Within HSE06, interstitial O near the interface of amorphous Al2O3 on amorphous In3GaZn2O8 (2.7 Å into the amorphous In3GaZn2O8 from interface 1, bonded to 1 In + 1 O + 1 Zn at charge +1, bonded to 2 Ga + 1 In at charge -2, Fermi level at the VBM of amorphous In3GaZn2O8, against O2 molecules) (remark: one site in one model; its depth differs with its charge; not checked against measurements) is found to have a formation energy of the defect with charge q = +1 of -0.44 eV. atomic H coadsorbed with 2.9 preadsorbed PF3 per nm² on Ru(0001) (1.02 nm² cell) was studied in RPBE//rev-vdW-DF2 (remark: the same calculation in rev-vdW-DF2 missed its lab check on clean surfaces), where its formation energy relative to H2(g) equals -0.45 eV and its ΔΔE_ads vs. clean surface (positive = weaker binding) equals 0.02 eV.